DFT results

- atomic hydrogen adsorbed on iridium (111) with nitrogen preadsorbed at 3.9 atoms/nm², periodic surface cell of 1.03 square nanometres: r²SCAN+rVV10//rev-vdW-DF2 (remark: the same calculation in rev-vdW-DF2 missed its lab check on clean surfaces) energy of formation from H₂(g) -0.56 eV, ΔE_ads relative to the clean surface (positive = weaker adsorption) 0.06 eV